orthorhombic nickel germanide (010) surface [Pnma, No. 62], slab thickness = 3.4 Å by LDA -> density of states within about 0.4 eV of the Fermi energy 0.667 states/eV per atom
Si₄TaTi₂V [Pmm2, No. 25] by PW91 -> density of states within about 0.4 eV of the Fermi energy 0.583 states/eV per atom
tantala (010) surface [Cmmm, No. 65], slab thickness = 6.6 Å by HSE06@PBE -> E_vac − E_VBM 6.9 eV
gallium phosphate (100) surface [I-4, No. 82], slab thickness = 7.4 Å by PBEsol -> E_vac − E_VBM 8.6 eV
aluminium phosphate (001) surface [P2₁, No. 4], slab thickness = 9.0 Å by HSE06@PBE -> computed direct band gap 5.647 eV
PtSe₃TeZr [P3m1, No. 156], neutral Se vacancy defect (site 2 of 3), 24-atom simulation cell by rev-vdW-DF2 -> density of states within about 0.4 eV of the Fermi energy 0.305 states/eV per atom
ordered In₀.₈Ga₀.₂P (11-20) surface [R3m, No. 160], slab thickness = 8.3 Å by PBE+D3(BJ) -> E_vac − E_VBM 5.4 eV
ordered Mg₀.₅Zn₀.₅O [Cm, No. 8], neutral Mg vacancy defect (site 3 of 4), 32-atom simulation cell by PBE -> total magnetization of the cell 2 μ_B, largest local magnetic moment (spin contribution) 0.381 μ_B
CdNa₂Pb (110) surface [F-43m, No. 216], slab thickness = 10.6 Å by r²SCAN (remark: doubtful: it includes the strain energy of another functional's geometry) -> surface energy σ 0.4 J/m²
Si₄TiV [P2₁/m, No. 11] by r²SCAN -> lattice constant a 6.812 angstrom, unit cell dimension b 3.551 angstrom, cell parameter along the c axis 6.930 angstrom, angle β between the conventional lattice vectors a and c 104.7 degrees
ZnSiN2 [R-3m], (11-20) surface, 5.7 Å film by PBE -> E_vac − E_VBM 5.4 eV
ordered Ga₀.₅Al₀.₅As₀.₅P₀.₅ [Cm, No. 8] by GFN1-xTB (tight binding) -> formation energy referenced to the Cm phases of GaAlAs₂ and GaAlP₂ -25.68 meV/atom
indium nitride (110) surface [F-43m, No. 216], slab thickness = 8.9 Å by PBE -> surface energy σ 1.3 J/m²
ScInN2 [Pmm2], C substituting for N (site 5 of 6), 16.7% C by PBEsol (remark: doubtful) -> total magnetization of the cell 0.158 μ_B, largest local magnetic moment (spin contribution) 0.036 μ_B
ordered W₀.₂₅Mo₀.₇₅Te₂ [P-6m2, No. 187], neutral W on the Mo site (site 1 of 2), 36-site supercell, all Δμ = 0 relative to the elemental phases by PBEsol (remark: doubtful: it includes the strain energy of another functional's geometry) -> formation energy 0.6 eV
CO₄Si [C222₁, No. 20] by PBE0@PBE -> computed energy band gap 9.3 eV
Co2Pd [Immm], Ni substituting for Co, 10% Ni by PBEsol -> density of states within about 0.4 eV of the Fermi energy 1.034 states/eV per atom, near-EF spin polarization -69.41 %, total magnetization of the cell 18.26 μ_B, largest local magnetic moment (spin contribution) 1.861 μ_B
Na₄O₈SSe [F222, No. 22] by MACE-MPA-0 (machine-learned potential) -> compression modulus 38 GPa
BiHf₃SbW₃ [R3, No. 146] by PBE -> V/N 19 Å^3/atom
CoNiSi₂ (010) surface [Pmn2₁, No. 31], slab thickness = 5.1 Å by WC -> density of states within about 0.2 eV of the Fermi energy 1.019 states/eV per atom
AlAs₃Ga₂ (010) surface [Imm2, No. 44], slab thickness = 6.0 Å by HSE06@PBE -> computed direct band gap 1.394 eV
YGaO3 [R32], neutral Ga vacancy, 40-atom cell, from the pure elements by r²SCAN -> formation energy 8.4 eV
θ-aluminum oxide [C2/m, No. 12], neutral interstitial O, 30-atom simulation cell, O-rich chemical potentials by PBEsol -> formation energy 2.0 eV
SnPtSe3S, sheet by r²SCAN (remark: doubtful) -> E_vac − E_VBM 5.8 eV